Calculated properties

formula; symmetry; theory; relative energy vs. the P63mc polymorph [meV/atom]
SiC (silicon carbide); P3m1; Vashishta (force field); 0.06